DFT results

formula & space group & method & double refraction for 589 nm light & real refractive index (589 nm) & calculated absorption onset relative to the band gap [eV] \\
\hline
B$_3$AsSe$_6$ & P31m & an independent-particle absorption spectrum (r²SCAN, shifted to HSE06's gap) & 0.580 & 3.06 & 0.43 \\
In2SnI4 & Cmmm & an independent-particle absorption spectrum (r²SCAN+rVV10, shifted to HSE06's gap) & 0.047 & 2.91 & 0.52 \\